First-principles data

Q: What does rev-vdW-DF2 give for atomic H coadsorbed with 10.3 preadsorbed B atoms per nm² on Rh(211) (slab area 1.07 × 10⁻¹⁴ cm² per cell)?
A: The net Bader charge on the adsorbate is -0.20 e, the work function change on adsorption is 0.01 eV and the highest harmonic wavenumber of the adsorbate is 1122 cm-1.

Q: What does rev-vdW-DF2 give for Cl adatom on Si-terminated tetragonal WSi2(112) at a CO precoverage of 9.6 nm⁻² (slab area 1.24 × 10⁻¹⁴ cm² per cell) (remark: the surface itself rearranges; the layer rearranges into a lower form than its reference; the layer has a lower arrangement that the search missed; the search may have missed a lower arrangement of the layer; may include a further rebuilding of the surface; the layer is metastable)?
A: The net Bader charge on the adsorbate is -0.71 e, the work function change on adsorption is -0.05 eV and the highest harmonic wavenumber of the adsorbate is 327 cm-1.

Q: What does rev-vdW-DF2 give for CH adsorbed on Ir(111) precovered with 9.7 O per nm² (1.03 nm² cell) (remark: the layer rearranges into a higher form than its reference, and a lower one may exist; the search may have missed a lower arrangement of the layer)?
A: The net Bader charge on the adsorbate is -0.21 e, the work function change on adsorption is -0.27 eV and the highest harmonic wavenumber of the adsorbate is 3039 cm-1.

Task: estimate the rev-vdW-DF2 result for Ni(C2H5)Cl on Al-terminated NiAl(100).
Answer: net Bader charge on the adsorbate -2.46 e, work function change on adsorption (one adsorbate per 1.0 nm²) 0.06 eV and highest harmonic wavenumber of the adsorbate 2999 cm-1

Q: What does rev-vdW-DF2 give for SiHI2 adsorbed on (111)-oriented, Ni/Si-terminated NiSi after predeposition of 7.8 Ni atoms per nm² (slab area 1.16 × 10⁻¹⁴ cm² per cell) (remark: an adsorbate has partly split; an adsorbed state may be short-lived)?
A: The net Bader charge on the adsorbate is 0.01 e, the work function change on adsorption is 0.00 eV and the highest harmonic wavenumber of the adsorbate is 2089 cm-1.

Task: estimate the r2SCAN+rVV10 result for CH4 adsorbed on GaAs(100)-(2×2), ending in As-S pairs (coverage 0.78 per nm², intact).
Answer: net Bader charge on the adsorbate -0.01 e and vacuum level shift on adsorption -0.09 eV

Q: What does rev-vdW-DF2 give for N(CH3)2 adsorbed on (100)-oriented CoSi with Co/Si termination after predeposition of 12.8 Si atoms/nm² (slab area 1.17 × 10⁻¹⁴ cm² per cell)?
A: The net Bader charge on the adsorbate is -0.78 e, the work function change on adsorption is -0.75 eV and the highest harmonic wavenumber of the adsorbate is 3023 cm-1.

Q: What does rev-vdW-DF2 give for Co(CO)4 adsorbed on (110)-oriented CoAl with Al/Co termination after predeposition of 17.6 Co atoms/nm² (slab area 0.91 × 10⁻¹⁴ cm² per cell) (remark: an adsorbed state may be short-lived; it may split as it lands)?
A: The net Bader charge on the adsorbate is -1.53 e, the work function change on adsorption is 0.55 eV and the highest harmonic wavenumber of the adsorbate is 2038 cm-1.